Calculated properties

r²SCAN+rVV10 with HSE06 band edges run on Cu2BeSiTe4 in I-42m, Be on Cu's site, in the growth that favours it most finished: formation energy with Fermi level in mid gap = 0.65 eV
r²SCAN+rVV10 run on PbSe in I4/mmm finished: calculated layer band gap = 1.66 eV, calculated layer band gap with spin-orbit coupling = 1.17 eV
r2SCAN run on LuAgPb in P-62m, No. 189, (10-10) surface, terminated by half a plane of Ag, with Pb beneath and, on the other side, terminated by half a plane of Ag, with LuAgPb beneath finished: mean surface energy = 1.05 J/m², mean tensile surface stress averaged over directions = 1.0 N/m
r²SCAN+rVV10 with HSE06 band edges run on RbBSe3 in P2_1/c, No. 14, Cl_Se defect, 4e position (0.04, 0.69, 0.86), grown under conditions most conducive to this defect finished: formation energy with Fermi level at valence band top (charge +1) = 0.58 eV, formation energy with Fermi level at valence band top (charge 0) = 1.40 eV, formation energy with Fermi level at valence band top (charge -1) = 2.74 eV